Computed values

At the rSCAN level, rhombohedral Bi1 O6 Sb1 Sr2 (space group R3̄, no. 148) (at a pressure of 8 GPa) shows a hole effective mass (harmonic mean over directions) of 1.029 m0.

According to GLLB-SC, monoclinic Ba₂BiTaO₆ ((010) plane strained biaxially by +1.5%) (remark: doubtful) has a hole effective mass (harmonic mean over directions) of 0.482 m0.

At the r²SCAN level, monoclinic Sc1 Se4 Tl2 Y1 (space group P2/m, no. 10) shows a hole effective mass (harmonic mean over directions) of 0.267 m0, an isotropic shear modulus μ (Hill approximation) of 26.60 GPa, a Hill-averaged Young's modulus of 66.77 GPa, a Poisson's ratio ν_H in the Hill approximation of 0.255 and an aggregate compressional wave velocity V_P of 3.546 km s⁻¹.

At the r²SCAN level, monoclinic Lu2 Se7 Si2 (space group C2/m, no. 12) shows a hole effective mass (harmonic mean over directions) of 0.551 m0.

At the PBEsol level, tetragonal Ag3 K2 Li1 O8 V2 (space group P4̄, no. 81) ((001) plane strained biaxially by -1%) (remark: doubtful) shows a hole effective mass (harmonic mean over directions) of 1.738 m0.

At the TASK level, monoclinic Al1 As8 Ga4 In3 (space group Pm, no. 6) shows a hole effective mass (harmonic mean over directions) of 0.180 m0 and a median photon energy of the optical transitions of 4.763 eV.

At the PBEsol level, monoclinic Cd2 K2 S1 Se1 Te1 (space group Cm, no. 8) ((001) plane strained biaxially by -0.75%) (remark: doubtful) shows a hole effective mass (harmonic mean over directions) of 0.464 m0.

According to PBEsol, monoclinic O8 Ti3 Zr1 (space group Pm, no. 6) (uniaxial strain ε = +2.4% along [010]) has a hole effective mass (harmonic mean over directions) of 1.527 m0, an E_strain of 5.905 meV atom⁻¹ and a σ (uniaxial, tension positive) of 6.477 GPa.

At the PBEsol level, γ-tellurium dioxide (shear strain of +6.75% between the [010] and [100] directions) (remark: doubtful: two programs disagree under PBEsol) shows a hole effective mass (harmonic mean over directions) of 2.697 m0.

At the rev-vdW-DF2 level, rhombohedral Br3 Ge1 H4 N1 (space group R3, no. 146) (remark: doubtful: it relaxed to a cell whose proportions differ from the given one's by over 8%) shows a hole effective mass (harmonic mean over directions) of 0.187 m0, an isotropic shear modulus μ (Hill approximation) of 6.77 GPa, a Hill-averaged Young's modulus of 16.94 GPa, an elastic stiffness constant C11 of 31.73 GPa and an elastic stiffness constant C12 of 13.62 GPa.

According to r²SCAN+rVV10+SOC, monoclinic Bi1 S6 Sb1 Sc2 (space group Cm, no. 8) has a hole effective mass (harmonic mean over directions) of 0.693 m0.

At the r²SCAN+rVV10 level, rhombohedral At2 Cl1 Y1 (space group R3m, no. 160) (in the LaClAt₂ lattice) shows a hole effective mass (harmonic mean over directions) of 0.544 m0.

According to PBEsol, orthorhombic strontium zirconium selenide (space group Pnma, no. 62) (+1% [001] uniaxial strain, lateral dimensions fixed) (remark: doubtful: the gap is so narrow that the bands may be inverted) has a hole effective mass (harmonic mean over directions) of 0.558 m0.

At the LDA level, triclinic C₇H₆N₄Se (space group P1̄, no. 2) shows a hole effective mass (harmonic mean over directions) of 2.385 m0.

According to MS2, tetragonal Cs2 H1 I1 (space group P4/mbm, no. 127) ((001) plane strained biaxially by +0.5%) has a hole effective mass (harmonic mean over directions) of 3.704 m0, an E_strain of 0.125 meV atom⁻¹ and a mean biaxial stress (tension positive) of 0.107 GPa.

According to r²SCAN, cubic F6 Ga1 Mo1 (space group Fm3̄m, no. 225) (remark: doubtful) has a hole effective mass (harmonic mean over directions) of 4.932 m0.

According to rev-vdW-DF2, trigonal As2 F2 O6 Ti1 (space group P3̄m1, no. 164) (remark: doubtful) has a hole effective mass (harmonic mean over directions) of 2.085 m0.

According to mTASK, monoclinic C₆H₄S₄ (space group P2₁/c, no. 14) (at a pressure of 3 GPa) has a hole effective mass (harmonic mean over directions) of 1.567 m0.

According to PBEsol, CsKAu2Cl8 (space group C2) (+3% shear strain between [010] and [001]) (remark: doubtful) has a hole effective mass (harmonic mean over directions) of 4.561 m0.

At the r²SCAN level, orthorhombic Al4 As4 B1 P1 (space group Imm2, no. 44) shows a hole effective mass (harmonic mean over directions) of 0.282 m0.

At the r²SCAN level, Cs2SnPbSe6 (space group P1) (-1% biaxial strain in the (001) plane) shows a hole effective mass (harmonic mean over directions) of 1.814 m0.

According to GFN1-xTB (tight binding), monoclinic Ge1 Hf1 N8 Si4 (space group Pm, no. 6) has a hole effective mass (harmonic mean over directions) of 2.817 m0, an isotropic shear modulus μ (Hill approximation) of 31.63 GPa, a Hill-averaged Young's modulus of 88.86 GPa, a Poisson's ratio ν_H in the Hill approximation of 0.405 and an aggregate compressional wave velocity V_P of 6.561 km s⁻¹.

At the r²SCAN+D3(BJ) level, triclinic C₅₀H₄₈N₆Se₂ (space group P1̄, no. 2) shows a hole effective mass (harmonic mean over directions) of 2.406 m0, an isotropic shear modulus μ (Hill approximation) of 3.44 GPa, a Hill-averaged Young's modulus of 9.12 GPa and a Poisson's ratio ν_H in the Hill approximation of 0.326.

According to r²SCAN+D3(BJ), triclinic Cl2 H10 N2 O4 Si3 (space group P1̄, no. 2) (remark: doubtful) has a hole effective mass (harmonic mean over directions) of 4.164 m0.

At the LDA level, triclinic C₁₆H₃₀Si₂ (space group P1̄, no. 2) (at a pressure of 2 GPa) shows a hole effective mass (harmonic mean over directions) of 2.801 m0.

According to rVV10, C6H8O4 (space group P1) (remark: doubtful) has a hole effective mass (harmonic mean over directions) of 4.840 m0.

According to PBEsol, cubic PZT 50/50 (space group Fm3̄m, no. 225) has a hole effective mass (harmonic mean over directions) of 0.439 m0, an isotropic shear modulus μ (Hill approximation) of 24.17 GPa, a Hill-averaged Young's modulus of 69.41 GPa, an elastic stiffness constant C11 of 322.4 GPa and an elastic stiffness constant C12 of 109.1 GPa. In the lab, PbZr0.5Ti0.5O3 (alloy) shows a shear modulus of 30 GPa (ceramic, sample possibly porous).

According to LDA (VWN), orthorhombic arsenic trisulfide (space group Pnma, no. 62) (remark: doubtful) has a hole effective mass (harmonic mean over directions) of 0.787 m0.

According to SG4, BaAg2SiS3Se (space group P1) has a hole effective mass (harmonic mean over directions) of 0.374 m0.

At the PBEsol level, rhombohedral Ag1 Sc1 Se1 Te1 (space group R3m, no. 160) (remark: doubtful: the gap is so narrow that the bands may be inverted) shows a hole effective mass (harmonic mean over directions) of 0.189 m0.

At the r²SCAN+D4 level, trigonal As2 Bi4 Se3 (space group P3̄m1, no. 164) shows a hole effective mass (harmonic mean over directions) of 0.424 m0.

According to PBEsol, Sr4PbO5 (space group I4/mmm) has a hole effective mass (harmonic mean over directions) of 0.235 m0.